MS-B86bl gives FeCuS (P4/nmm) a volume of 13.5 A^3/atom.
PBEsol+D3 predicts that CdAs<sub>2</sub> (I4<sub>1</sub>22) has a volume of 23.8 A^3/atom.